At the GW (G0W0@PBE) level, SrH2 (strontium hydride) (Fm-3m) shows a calculated smallest direct gap of 4.917 eV.